Calculated properties

freestanding (110)-oriented film of rocksalt ZnO (Fm-3m, 5 cation layers thick), clean slab / r²SCAN+rVV10 (remark: not checked against measurements) / in-plane surface stress τ in the direction of the 3.01 Å cell vector (positive in tension): -2.16 N/m / tension-positive surface stress at right angles to the cell's 3.01 Å side: 7.24 N/m / abs. shear surface stress (along the 3.01 Å cell axis): 0.01 N/m